Simulation summary

IrKCs2O6 in Fm-3m; the learned potential PET-MAD, at its own relaxed structure and not DFT's; volume after relaxation with a machine learning potential: 18.10 Å3/atom; ML-potential energy of formation for structures optimised with the same potential: -1.124 eV atom⁻¹; formation energy with respect to competing phases, with relaxations and energies from the same ML interatomic potential: 6 meV atom⁻¹
Al2InRh2 in P4mm; the learned potential PET-MAD, at its own relaxed structure and not DFT's; volume after relaxation with a machine learning potential: 15.61 Å3/atom; ML-potential energy of formation for structures optimised with the same potential: -0.881 eV atom⁻¹; formation energy with respect to competing phases, with relaxations and energies from the same ML interatomic potential: 54 meV atom⁻¹
FeNaH2TeO5 in Ima2; the learned potential PET-OMATPES, at its own relaxed structure and not DFT's; volume after relaxation with a machine learning potential: 12.01 Å3/atom; ML-potential energy of formation for structures optimised with the same potential: -1.319 eV atom⁻¹; formation energy with respect to competing phases, with relaxations and energies from the same ML interatomic potential: 49 meV atom⁻¹
FeU6Si3 in Immm; the learned potential PET-OMATPES, at its own relaxed structure and not DFT's; volume after relaxation with a machine learning potential: 20.80 Å3/atom; ML-potential energy of formation for structures optimised with the same potential: -0.042 eV atom⁻¹; formation energy with respect to competing phases, with relaxations and energies from the same ML interatomic potential: 267 meV atom⁻¹